Calculated properties

| Crystal | Space group | Case | Theory | Calculated E_gap [eV] |
|---|---|---|---|---|
| Li₄Au₂SnPb | R3m, no. 160 | on the lattice of Li4Au2GaPb | r2SCAN | 0.00 |
| CaHgBi | F-43m, no. 216 | - | PBE+D3 | 0.00 |